Compound	Theory	B0 [GPa]
L10 PdPt	PBE	210